DFT results

According to r2SCAN+U, MnLaBaF<sub>7</sub> (I4mm, #107) has a density ρ of 5.08 g/cm^3 and a ΔE vs. competing phases of 273 meV per atom.

According to r2SCAN, VBiO<sub>4</sub> (R3m, #160) has a density ρ of 5.81 g/cm^3 and a cohesive energy E<sub>c</sub> of 5.04 eV per atom. Experiment gives VBiO4 (pucherite, Pbcn) a density of 6.57 g/cm³.

According to r2SCAN, Ni<sub>3</sub>Ba<sub>3</sub>As<sub>4</sub> (C2/m, #12) (without spin polarization) has a density ρ of 5.99 g/cm^3, a cohesive energy E<sub>c</sub> of 4.00 eV per atom and a total DOS at the Fermi energy of 0.595 per eV per atom.

According to r2SCAN+rVV10, Ge<sub>3</sub>Sb<sub>4</sub> (R-3m, #166) has a density ρ of 6.72 g/cm^3, a ΔE vs. competing phases of 190 meV per atom, a cohesive energy E<sub>c</sub> of 3.15 eV per atom and a total DOS at the Fermi energy of 0.40 per eV per atom.

According to r2SCAN+U, OsNi<sub>3</sub>O<sub>6</sub> (R3, #146) has a density ρ of 7.59 g/cm^3 and a total DOS at the Fermi energy of 0.235 per eV per atom.

According to r2SCAN+rVV10, CuOHBr (P2<sub>1</sub>/c, #14) has a density ρ of 4.81 g/cm^3, a ΔE vs. competing phases of 10 meV per atom and a cohesive energy E<sub>c</sub> of 3.45 eV per atom.

At the r2SCAN level, Nb<sub>2</sub>SiC (P6<sub>3</sub>/mmc, #194) shows a density ρ of 6.74 g/cm^3, a ΔE vs. competing phases of 65 meV per atom, a cohesive energy E<sub>c</sub> of 6.90 eV per atom and a total DOS at the Fermi energy of 0.30 per eV per atom.

At the r2SCAN+rVV10 level, ZrY<sub>2</sub>GeTe<sub>6</sub> (C2/m, #12) shows a density ρ of 5.63 g/cm^3, a ΔE vs. competing phases of 74 meV per atom and a cohesive energy E<sub>c</sub> of 4.48 eV per atom.

According to r2SCAN+U, NiAlTaO6 (Pbcn) has a density ρ of 6.66 g/cm^3 and a ΔE vs. competing phases of 87 meV per atom.

At the r2SCAN level, InHf (C2/c, #15) (without spin polarization) shows a density ρ of 10.93 g/cm^3, a cohesive energy E<sub>c</sub> of 4.60 eV per atom and a total DOS at the Fermi energy of 0.564 per eV per atom.

At the r2SCAN level, Ba4Be4Si19 (R3c) shows a density ρ of 3.45 g/cm^3, a ΔE vs. competing phases of 16 meV per atom and a cohesive energy E<sub>c</sub> of 4.35 eV per atom.

According to r2SCAN, AlSc<sub>2</sub>N<sub>3</sub> (Pmn2<sub>1</sub>, #31) (without spin polarization) has a density ρ of 3.98 g/cm^3 and a cohesive energy E<sub>c</sub> of 6.29 eV per atom.